At the r²SCAN level, BaPb(BO3)2 (space group R-3) shows an effective mass of holes in the a–b plane of 3.4 m_e and a mh* along c of 7.5 m_e.
At the r²SCAN+U+rVV10 level, ZnCr2F12 (space group P-1) shows a hole effective mass mh* at 9° to the [101] axis of 8.2 m_e and a hole effective mass mh* at 16° to the [110] axis of 23 m_e.
According to r²SCAN, CsRbCl2F8 (space group I-4) has an effective mass of holes in the a–b plane of 7.5 m_e and a mh* along c of 3.0 m_e.
At the r²SCAN+rVV10 level, C8H18N2O4 (space group C2/m) shows a mh* along c of 2.0 m_e and a hole effective mass along a* of 39 m_e.
At the r²SCAN level, SrCa4O5 (space group C2/m) shows a hole mass 23° off the bc-plane normal of 1.4 m_e, a hole effective mass along the b axis of 1.5 m_e and a hole effective mass at 23° from the c axis of 1.6 m_e.
At the r²SCAN+rVV10 level, Ca7SBr12 (space group R-3) shows an effective mass of holes in the a–b plane of 2.9 m_e and a mh* along c of 4.2 m_e.
At the r²SCAN+U level, Mn3Cr2Ti(PO4)6 (space group P1) shows a hole effective mass mh* at 7° to the [1−1−1] axis of 31 m_e.
According to r²SCAN, BaNd2PtO5 (space group P4/mbm) has an effective mass of holes in the a–b plane of 5.1 m_e and a mh* along c of 1.2 m_e.
According to r²SCAN, barium zinc orthosilicate (space group P63) has an effective mass of holes in the a–b plane of 19 m_e and a mh* along c of 4.2 m_e.
At the r²SCAN+rVV10 level, C18H15FO (space group Pc) shows a hole mass 21° off the a-axis of 3.3 m_e, a hole effective mass along the b axis of 4.4 m_e and a hole effective mass mh* at 6° to the [101] axis of 12 m_e.
According to r²SCAN, K2TlNpF8 (space group I-4m2) has an effective mass of holes in the a–b plane of 2.9 m_e.
According to r²SCAN+rVV10, Ag2TeO3 (space group C2/m) has a hole effective mass along a* of 1.0 m_e, a hole effective mass along the b axis of 3.7 m_e and a mh* along c of 11 m_e.
At the r²SCAN+rVV10 level, C9H10N2OS (space group P21) shows a hole effective mass mh* at 14° to the [10−1] axis of 4.1 m_e, a hole effective mass mh* at 22° to the [101] axis of 5.2 m_e and a hole effective mass along the b axis of 21 m_e.
At the r²SCAN+U level, VMoF6 (space group R-3) shows an effective mass of holes in the a–b plane of 7.4 m_e and a mh* along c of 5.9 m_e.
According to r²SCAN+rVV10, GdSBr (space group P21/c) has a mh* along c of 0.35 m_e and a hole effective mass along the b axis of 6.4 m_e.
At the r²SCAN+rVV10 level, C9H12BrN3O4S (space group P-1) shows an a-axis hole effective mass of 1.4 m_e and a hole mass 6° off the (010) normal of 19 m_e.
According to r²SCAN+rVV10, C8H7NS (space group P21) has a hole mass 23° off the bc-plane normal of 3.1 m_e, a hole effective mass along the b axis of 7.5 m_e and a hole effective mass mh* at 10° to the [10−1] axis of 9.5 m_e.
According to r²SCAN+rVV10, K2Cu2ThTe4 (space group C2/m) has a hole effective mass along the b axis of 0.26 m_e, an a-axis hole effective mass of 1.6 m_e and an effective mass of holes along c* of 34 m_e.
At the r²SCAN level, Nb4O5 (space group P42/nmc) shows an effective mass of holes in the a–b plane of 1.8 m_e and a mh* along c of 3.1 m_e.
At the r²SCAN+rVV10 level, MnH2S2 (space group C2/m) shows an a-axis hole effective mass of 0.30 m_e and a hole effective mass along the b axis of 0.58 m_e.
According to r²SCAN+U, Pb3Mn5V2O16 (space group P-3m1) has an effective mass of holes in the a–b plane of 6.2 m_e.
According to r²SCAN+U, Tl2InVF6 (space group P-1) has a hole effective mass mh* at 17° to the [110] axis of 8.3 m_e, a hole effective mass at 23° from the normal to the ab plane of 15 m_e and a hole effective mass mh* at 19° to the [1−10] axis of 38 m_e.
At the r²SCAN level, KPuO2(CO3) (space group P63/mmc) shows an effective mass of holes in the a–b plane of 28 m_e.
At the r²SCAN level, BaSn2O3 (space group C2/c) shows a hole effective mass at 7° from the c axis of 0.32 m_e, a hole effective mass along the b axis of 2.1 m_e and a hole mass 7° off the bc-plane normal of 2.7 m_e.
According to r²SCAN+rVV10, Rb2Cu2USe4 (space group C2/m) has a hole effective mass along the b axis of 0.57 m_e.
According to r²SCAN, Rb3CeF7 (space group Cm) has a hole effective mass along the b axis of 19 m_e and a hole mass 5° off the a-axis of 20 m_e.
According to r²SCAN, KTeOF3 (space group P21) has a hole effective mass mh* at 10° to the [101] axis of 20 m_e and a hole effective mass along the b axis of 34 m_e.
According to r²SCAN, Cu3MnSe2S2 (space group Cmm2) has a mh* along c of 0.52 m_e, a hole effective mass along the b axis of 1.0 m_e and an a-axis hole effective mass of 1.1 m_e.
At the r²SCAN+rVV10 level, Rb3SmBi2Te6 (space group C2/m) shows an a-axis hole effective mass of 0.81 m_e, a hole effective mass along the b axis of 0.82 m_e and an effective mass of holes along c* of 16 m_e.
At the r²SCAN+rVV10 level, Sr5PbS6 (space group C2/m) shows a hole effective mass mh* at 12° to the [10−1] axis of 2.6 m_e, a hole effective mass mh* at 12° to the [101] axis of 3.5 m_e and a hole effective mass along the b axis of 6.2 m_e.
According to r²SCAN+rVV10, Bi4In9Ga3S24 (space group Pm) has a mh* along [10−1] of 1.5 m_e, a hole effective mass along the b axis of 1.8 m_e and a hole effective mass mh* at 27° to the [101] axis of 11 m_e.
At the r²SCAN+rVV10 level, CsSmSnS3 (space group P21/m) shows a hole effective mass along the b axis of 0.64 m_e and a mh* along [101] of 2.1 m_e.